DFT results

Formula & Space group & Method & Result \\
\hline
ErCo4Si & P-6m2 & PBE & average volume per atom 13.6 Å3/atom \\
K2LiBiI6 & Fm-3m & PBEsol & calculated Eg^dir 2.238 eV \\